DFT results

- amorphous In-Ga-Zn oxide (In:Ga:Zn = 1:4:1), Ga atom (bonded to 4 O at 1.82 to 1.88 Å) (the highest in coupling of 3 such), defect-free, quenched sample 4: r²SCAN with semicore states (remark: such values missed their lab check; a learned potential made the glass) quadrupole coupling C_Q of ⁷¹Ga 19.4 MHz
- a-GaZnO (Ga:Zn = 1:1), Ga atom (with a share of the trapped electrons; neighbours O at 1.86, 1.90 and 1.95 Å; nearest metal Zn at 2.40 Å; 4.0 Å from the defect) at interstitial H (charge -1; as a hydroxyl; nearest metals Zn at 2.4 Å, Ga at 2.4 Å, Zn at 2.4 Å, Zn at 2.6 Å and Ga at 3.2 Å): LAK on r²SCAN geometries (remark: such values missed their lab check; a learned potential made the glass; metals trap two of the electrons; includes a lasting rearrangement of the glass) quadrupole coupling C_Q of ⁷¹Ga -25.1 MHz, field-gradient asymmetry η 0.61
- a-GaZnO (Ga:Zn = 5:1), Ga atom (bonded to 4 O; 3.01 Å from the defect) at an O vacancy holding two H (charge 0; as two H on metals; the missing O was bonded to 3 Ga; nearest metals Ga at 1.7 Å, Ga at 1.9 Å, Ga at 2.1 Å, Zn at 2.9 Å and Ga at 3.0 Å): r2SCAN (remark: such values missed their lab check; a learned potential made the glass) quadrupole coupling C_Q of ⁷¹Ga 17.2 MHz, field-gradient asymmetry η 0.22
- a-InGaO (In:Ga = 1:5), Ga atom (neighbours O at 1.86, 1.89 and 1.90 Å; H at 1.54 Å; nearest metal Ga at 3.09 Å; 1.54 Å from the defect) at an O vacancy holding one H (charge -1; as H on metal; the missing O was bonded to 3 Ga; nearest metals Ga at 1.7 Å, Ga at 1.8 Å, Ga at 2.2 Å, In at 3.2 Å and Ga at 3.4 Å): r2SCAN (remark: such values missed their lab check; a learned potential made the glass; metals trap two of the electrons, and in HSE06 such forms are almost never as stable as charge +1) quadrupole coupling C_Q of ⁷¹Ga -15.7 MHz, field-gradient asymmetry η 0.88
- amorphous InGaZnO_x (In/Ga/Zn molar ratio 2/3/1), Ga atom (bonded to 4 O; 2.70 Å from the defect) at interstitial H (charge -1; as a hydroxyl; nearest metals Zn at 2.4 Å, In at 2.5 Å, In at 2.5 Å, Ga at 2.7 Å and Ga at 2.7 Å): HSE06 on r²SCAN geometries (remark: such values missed their lab check; a learned potential made the glass; metals trap two of the electrons, and in HSE06 such forms are almost never as stable as charge +1) quadrupole coupling C_Q of ⁷¹Ga 12.1 MHz
- amorphous In-Ga oxide (In:Ga = 1:2), Ga atom (bonded to 4 O; 3.82 Å from the defect) at an O vacancy (charge 0; the missing O was bonded to 1 In and 2 Ga; nearest metals Ga at 1.5 Å, In at 1.5 Å, Ga at 2.5 Å, Ga at 3.3 Å and In at 3.4 Å): LAK on r²SCAN geometries (remark: such values missed their lab check; a learned potential made the glass) quadrupole coupling C_Q of ⁷¹Ga 10.7 MHz
- a-GaZnO (Ga:Zn = 2:1), Ga atom (bonded to 5 O; 3.51 Å from the defect) at an O vacancy (charge +2; the missing O was bonded to 3 Ga and 1 Zn; nearest metals Ga at 2.4 Å, Ga at 2.4 Å, Ga at 2.5 Å, Zn at 2.7 Å and Zn at 3.0 Å): LAK on r²SCAN geometries (remark: such values missed their lab check; a learned potential made the glass; includes a lasting rearrangement of the glass) quadrupole coupling C_Q of ⁷¹Ga 14.0 MHz
- a-InGaO (In:Ga = 1:1), Ga atom (bonded to 4 O; to 5 O without the defect; 2.39 Å from the defect) at an O vacancy (charge 0; the missing O was bonded to 3 Ga; nearest metals Ga at 1.5 Å, Ga at 1.6 Å, Ga at 2.4 Å, In at 3.4 Å and Ga at 3.4 Å): LAK on r²SCAN geometries (remark: such values missed their lab check; a learned potential made the glass) quadrupole coupling C_Q of ⁷¹Ga 18.4 MHz
- Ga2O3 with an amorphous structure, Ga atom (bonded to 5 O; 3.80 Å from the defect) at an O vacancy holding two H (charge 0; as two H on metals; the missing O was bonded to 3 Ga; nearest metals Ga at 1.8 Å, Ga at 1.9 Å, Ga at 2.0 Å, Ga at 2.8 Å and Ga at 3.2 Å): HSE06 on r²SCAN geometries (remark: such values missed their lab check; a learned potential made the glass) quadrupole coupling C_Q of ⁷¹Ga 11.2 MHz